With B3LYP-D4/C-PCM, we obtain for the intermediate in the aqueous cleavage of the Si-H bond of SiH(SiH3)F-H (a cluster model of silicon) by F⁻ (3 further explicit waters, etchant at 1 mol/L, associative path; at this point: adduct) a Si-H distance (bond to the leaving group) of 1.485 Å.
Calculations on the reaction Si-H + CH3OH → Si-OCH3 + H2 of one molecule with one Si-H bond in hydrogenated amorphous silicon carbide (SiC:H) with 42% H (modelled as Si40C44H60) (at one 1.5 Å bond picked for a low transition state and for a low product, with the attacked Si bonded to 1 H and 3 C, and the leaving H to 1 Si) with r2SCAN+rVV10 (remark: barely checked against measurements; the glass is a bond-switching model; probably about 0.2 eV too low, to judge by coupled cluster on molecules) yield a transition-state energy (relative to the free gas and the empty glass) of 1.35 eV and an activation barrier (from the molecule's lowest state beside the bond) of 1.59 eV.
With optB86b-vdW, we obtain for a bilayer of PtSSe (Se-Pt-S from the bottom) on GaS sliding from AbbA BcA to AbbA CaB stacking (stacking notation starts at the bottom, capitals mark anions, common in-plane lattice imposed on the layers) (remark: not checked against measurements) a lattice constant of 3.608 Å, a change in the electrostatic potential step (vacuum above minus below) of 90.1 mV and a switchable 2D polarization (half the magnitude of the change in the vertical dipole per area) of 0.399 pC/m.
With harmonic transition-state theory on RPBE//rev-vdW-DF2, we obtain for RuCl₄* + Al* → RuCl₃* + AlCl* on the Al/Ru-terminated RuAl(110) surface a log10 of the forward rate constant in s⁻¹ (200 °C, per site at unit coverages) of 5.3, a log10 of the forward rate constant in s⁻¹ (300 °C, per site at unit coverages) of 6.8, a log10 of the forward rate constant in s⁻¹ (400 °C, per site at unit coverages) of 7.8 and a log10 of the backward rate constant in s⁻¹ (300 °C, per site at unit coverages) of 2.9.